Simulation summary

We ran r2SCAN+rVV10 on SnTe5 (space group P2/m, #10) and found that its bulk modulus B is 39 GPa.
When Ba2P7Cl (space group P2_1/m, #11) is calculated with r2SCAN, the heat of formation is -1.0 eV/atom.
When MgAl10O16 (space group R3m, #160) (gap: HSE06, wavelength: 193, thickness: 500) is calculated with an independent-particle absorption spectrum (r2SCAN, shifted to HSE06's gap), the theoretical blueshift of the optical absorption onset from the electronic band gap is 0.41 eV, the real refractive index (193 nm) is 1.84 and the birefringence (λ = 193 nm) is 0.005. Experiment gives MgAl10O16 (spinel, Fd-3m) a refractive index of 1.729 (at 589 nm, synthetic).
When NaV2O4 (space group C2/c, #15) is calculated with DFT (HSE06), the HSE06 generalized Kohn–Sham gap underlying the G₀W₀ calculation is 1.24 eV.
When Y4Co3Cu (space group Pmm2) is calculated with r2SCAN, the mean atomic volume is 21 Å³/atom.
We ran r2SCAN on In2MoO4(TeO3)2 (space group P2_1/c, #14) and found that its shear elastic modulus is 27 GPa and its modulus of elasticity is 67 GPa.
We ran r2SCAN on Hf3V2Ga6 (space group Pmmn) and found that its max. atomic moment is 1.54 μ_B, its magnetisation μ0M is 0.00 T, its magnitude of the spin polarisation P at the Fermi energy is 0.00 % and its lowest energy among non-FM spin configurations, referenced to FM is -95 meV per magnetic atom.
When the (210) surface of β-KSiH3 (space group Pnma) is calculated with r2SCAN, the ionisation energy is 4.4 eV.
When Ge3TeSe2 (space group P3m1) is calculated with r2SCAN+rVV10, the shear elastic modulus is 27 GPa and the modulus of elasticity is 67 GPa.
We ran r2SCAN on Zr3Mn4Ge4 (space group Immm, #71) and found that its mass per unit volume is 7.10 g/cm^3, its energy relative to competing phases is 42 meV per atom, its cohesive energy of the solid is 4.71 eV/atom and its total density of states (TDOS) at EF is 0.46 per eV per atom.
When HfTiN2 (space group R-3m, #166) is calculated with r2SCAN+DMFT at 600 K, paramagnetic, the DMFT mass enhancement is 1.18, the DMFT-calculated electronic heat capacity coefficient per f.u. is 4.1 mJ/(mol K²), the DMFT instantaneous local magnetic moment is 1.436 μ_B, the DMFT local moment m_loc on long timescales is 0.11 μ_B and the DMFT bandgap Eg in the PM phase is 0.0 eV.
We ran r2SCAN on Sr4N2IBr (space group R-3m, #166) and found that its mean atomic volume is 26 Å³/atom.
We ran r2SCAN on ScMo2O6 (space group P2_1/c, #14) and found that its theoretical VBM–CBM gap is 0.0 eV.
When CaLa2H8 (space group Immm, #71) is calculated with r2SCAN, the mean atomic volume is 12 Å³/atom.
When itsiite (Ba2CaSi4B2O14) is calculated with diffusion Monte Carlo on cohesion (with LDA's fixed nodes), the E_coh (DMC) is 6.50 eV/atom.
When the (110) Ag2ZnSiTe4 surface (space group I-4, #82) is calculated with r2SCAN+rVV10, the specific surface energy is 0.6 J m-2.
When the (100) ZnBeGe2N4 surface (space group Pc, #7) is calculated with r2SCAN, the specific surface energy is 1.9 J m-2.
We ran r2SCAN on the (101) CaMgPd surface (space group Pnma, #62) and found that its specific surface energy is 0.8 J m-2.
We ran r2SCAN on MnFe7 (space group Im-3m, #229) and found that its max. atomic moment is 3.40 μ_B, its magnetisation μ0M is 2.67 T, its magnitude of the spin polarisation P at the Fermi energy is 57 % and its lowest energy among non-FM spin configurations, referenced to FM is 25 meV per magnetic atom.
We ran HSE06 on Mg2Cd2TeSe3 (space group C2, #5) and found that its theoretical VBM–CBM gap is 2.4 eV.
When LaMn2Si2 (space group I4/mmm, #139) is calculated with PBEsol, the bulk modulus B is 122 GPa.
We ran r2SCAN on ordered BeTe0.5Se0.5 (space group R3m, #160) and found that its mean atomic volume is 20 Å³/atom.
When the (101) Sc2GaAs surface (space group Cmcm, #63) is calculated with r2SCAN, the specific surface energy is 1.0 J m-2.
When rock-salt CaS is calculated with r2SCAN+rVV10, the mass per unit volume is 2.62 g/cm^3, the energy relative to competing phases is -400 meV per atom and the cohesive energy of the solid is 5.13 eV/atom. In experiments on CaS (Fm-3m), the density is 2.6 g/cm³ (cubic) and the cohesive energy is 224.1 kcal/mol (experimental atomization energy per formula unit).
We ran r2SCAN on Co3Sn2S2 (space group R-3m, #166) and found that its bulk modulus B is 113 GPa.
When Sr12Zn2Co6O25 (space group C2/m, #12) is calculated with r2SCAN+U, the mean atomic volume is 13 Å³/atom.
We ran r2SCAN on MnCo4Al3 (space group Pmmm, #47) and found that its mass per unit volume is 6.71 g/cm^3, its energy relative to competing phases is 20 meV per atom, its cohesive energy of the solid is 4.54 eV/atom and its total density of states (TDOS) at EF is 0.33 per eV per atom.
We ran r2SCAN+U on MgV6O5F19 (space group P1, #1) and found that its max. atomic moment is 0.73 μ_B, its magnetisation μ0M is 0.00 T and its lowest energy among non-FM spin configurations, referenced to FM is -4 meV per magnetic atom.
When GaAlAsP (space group R3m, #160) is calculated with AFQMC on cohesion (against r2SCAN), the ΔE_coh (AFQMC − DFT) is 0.08 eV/atom.
When Ni3Zn (space group I4/mmm) is calculated with OFR2, the max. atomic moment is 0.56 μ_B, the magnetisation μ0M is 0.34 T, the magnitude of the spin polarisation P at the Fermi energy is 69 % and the lowest energy among non-FM spin configurations, referenced to FM is 18 meV per magnetic atom.
When Cu2SnSeS2 (space group Cmc2_1, #36) is calculated with r2SCAN+rVV10, the shear elastic modulus is 27 GPa and the modulus of elasticity is 72 GPa.
When gamma-Mg2GeO4 is calculated with AFQMC on cohesion (against r2SCAN), the ΔE_coh (AFQMC − DFT) is 0.02 eV/atom.